Calculated properties

SrAl3B (P4/mmm) was studied in DFT (r2SCAN), where its magnetic moment equals 0.00 μB per atom.

Within r²SCAN+rVV10, Ag2CuO(SeO3) (P-1) is found to have a theoretical band gap of 0.25 eV.

AuRuF7 (P21/m) was studied in HSE06+D3, where its largest atomic moment equals 1.59 μB and its magnetisation equals 0.00 T.

Mn9Fe (P4/mmm) was studied in DFT (r2SCAN), where its magnetic moment equals 0.57 μB per atom.